Calculations on ordered Ba0.5Sr0.5 [Pm-3m, No. 221] with r2SCAN yield a bulk modulus B0 of 10 GPa.
Calculations on IrPt3 [Pmmm, No. 47] with r2SCAN yield a volume per atom of 15 Å3/atom.
With PBEsol, we obtain for PbGe3Si8 [P3m1, No. 156] (remark: metallic, and in good metals electrons carry most of the heat; the lattice part leaves out scattering by electrons, so may be too high) a lowest zone-center optical phonon frequency (negative if imaginary) of 35.01 cm-1 and a κl,avg (300 K, no isotope scattering) of 17.79 W/(m·K).
With HSE06, we obtain for NbMoCu6 [P4/mmm, No. 123] a computed Eg of 0.0 eV.
With HSE06, we obtain for Ta3Nb4 [I4/mmm, No. 139] (+0.75% isotropic strain within the (110) plane) a volume per atom of 18 Å3/atom.
With r2SCAN+D3(BJ), we obtain for SbS [P-3m1] (+0.75% shear strain between [11-20] and [0001]) a lowest zone-center optical phonon frequency (negative if imaginary) of 14.73 cm-1.
Calculations on ZrTi2B2 [I4/mmm] with PBEsol yield a room-temperature resistivity of 26 μΩ-cm.
Calculations on Mo3Pb [Pm-3n, No. 223] with HSE06 yield a bulk modulus B0 of 231 GPa.